DFT results

| formula | space group | case | functional | result |
|---|---|---|---|---|
| TaNi | #129 | - | PET-OMat-S (machine-learned potential) | incompressibility 204 GPa |
| Cd5STe4 | R3m | +1.6% uniaxial strain along [1-100], other dimensions held | DFT-r2SCAN | lowest Γ-point phonon frequency excluding acoustic modes (imaginary reported as negative) 21.70 cm⁻¹ |
| SrS2 | #140 | at 3 GPa | PET-MAD-S 1.6 (machine-learned potential) | Tr(κL)/3 at 300 K 7.146 W/(m·K); phonon thermal conductivity perpendicular to the c-axis at 300 K 7.252 W/(m·K); c-axis lattice thermal conductivity at 300 K 6.936 W/(m·K); lattice thermal conductivity (κxx + κyy + κzz)/3 at 300 K with one isotope per element 7.198 W/(m·K) |
| ordered Sn0.5Ge1.5C | #156 | +1.6% equibiaxial strain in (0001), other strain components zero | DFT-r2SCAN | DOS within ~0.2 eV of EF 0.109 states/eV per atom; energy relative to the unstrained structure 6.502 meV/atom; avg. in-plane stress (+ = tension) 3.776 GPa |